[r2SCAN] Cd4Zn6TeS3Se6 in Pm: energy of mixing from Cd2Zn3S2Se3 and Cd2Zn3Te2Se3 in the R3m structure = -8.158 meV/atom